Computed values

With LDA, we obtain for TaPt(110) surface (space group No. 123) (thickness t = 17.8 Å) (remark: doubtful: it includes the strain energy of another functional's geometry) a surface energy per unit area of 3.25 J m⁻². Calculations on TiPtAu(001) surface (space group No. 129) (thickness t = 8.5 Å) with TM yield a computed E$_{gap}$ of 0.00 eV. Calculations on Cs$_{3}$Rb$_{2}$AuBiSb (space group No. 160) with BEEF-vdW yield a cell volume per atom of 48.1 Å³/atom. With LDA, we obtain for Ti$_{2}$Ni$_{3}$Cu(11$\bar{2}$0) surface (space group No. 164) (thickness t = 4.1 Å) a surface energy per unit area of 2.18 J m⁻². With MACE-MPA-0 (machine-learned potential), we obtain for Sr$_{4}$Bi$_{2}$O(100) surface (space group No. 107) (thickness t = 7.5 Å) (remark: doubtful) a surface energy per unit area of 0.61 J m⁻². With BLYP, we obtain for Al$_{2}$O$_{3}$(001) surface (space group No. 14) (thickness t = 5.0 Å) an ionization potential of 6.76 eV. Calculations on PdCo$_{2}$Ge$_{2}$(100) surface (space group No. 127) (thickness t = 6.8 Å) with PBEsol yield an electronic density of states near the Fermi level (within about 0.2 eV) of 0.829 states/eV per atom, a degree of spin polarisation around E$_{F}$ of -30.85 % and a highest spin magnetic moment among all atomic sites of 1.075 μB. Calculations on Mg$_{3}$Pd$_{3}$Ga$_{2}$(110) surface (space group No. 63) (thickness t = 7.7 Å) with HSE12s yield a computed E$_{gap}$ of 0.00 eV. With MVS, we obtain for S substituting for O in corundum-type V2O3 (space group R-3c) (1 in 24) an electronic density of states near the Fermi level (within about 0.4 eV) of 0.646 states/eV per atom, a degree of spin polarisation around E$_{F}$ of 93.22 %, a cell spin magnetic moment of 31.98 μB and a highest spin magnetic moment among all atomic sites of 1.921 μB. With r2SCAN+D3(BJ), we obtain for bismuth substituting for molybdenum (BiMo) (site 2 of 2) in orthorhombic Mo2 Re1 S8 Zr1 (space group Pmm2) (1 in 4) an a-axis lattice constant of 3.421 Å, a unit-cell parameter b of 12.09 Å, a c-axis length of 5.706 Å, a ⟨d$_{NN}$⟩ (dopant site, 6-fold coordination) of 2.679 Å and a relative variation of the volume per atom of 5.662 %. Calculations on TaNb$_{2}$O$_{6}$ (space group No. 136) with optB88-vdW (remark: doubtful: it includes the strain energy of another functional's geometry) yield an E$_{f}$ of -2.92 eV per atom. Calculations on the (111) surface of Hf2Rh6C (space group Fm-3m) (13.7 Å film) with HSE06 yield an electronic density of states near the Fermi level (within about 0.2 eV) of 0.650 states/eV per atom.